DFT results

HSE06 predicts that a strontium-on-hafnium substitution neighboring a tin-on-hafnium substitution in monoclinic hafnium oxide (charge -1, spin 1/2, about C1 symmetry, nucleus: Sr with 7 O at 2.27 to 2.52 Å, part of the defect, 4.45 Å from the atom with the most spin) (remark: this charge is never the stable one) has a net unpaired spin inside the atomic Voronoi polyhedron of 0.012 electrons, a s-projected spin magnetization within the atom's PAW sphere of 0.005 electrons, a site-projected net spin of p character (PAW sphere) of 0.006 electrons, a d contribution to the site's PAW-sphere spin magnetisation of 0.006 electrons and a f-projected spin magnetization within the atom's PAW sphere of 0.001 electrons.